DFT results

We ran r2SCAN+rVV10 on P6_3/mmc Ta2AlC(0001) on top of I-42m Ag2ZnSnS4(103) (remark: this method failed a lab check: work of separation) and found that its work of separation per unit area is 3.40 J/m^2.
We ran r2SCAN+rVV10 on Os(0001) on VN(001) (rock salt structure) and found that its interface separation energy is 2.80 J/m^2, its work of adhesion (capped at twice the metal surface energy) is 2.80 J/m^2, its contact angle θ is 103 deg and its interface spacing is 2.08 Å.
When Pnma Ca2GeO4(101) on top of I4_1/amd ZrSiO4(100) is calculated with r2SCAN+rVV10, the work of separation per unit area is 1.54 J/m^2, the shortest interatomic distance across the interface is 2.05 Å and the interface dipole potential step ΔV is -2.41 eV.
We ran r2SCAN+rVV10 on the AgMg(110)–TaN-terminated Ta2N(−12−11) (ε-Fe2N structure) interface and found that its interface separation energy is 2.34 J/m^2, its work of adhesion (capped at twice the metal surface energy) is 2.18 J/m^2, its contact angle θ is 0 deg and its interface spacing is 2.31 Å.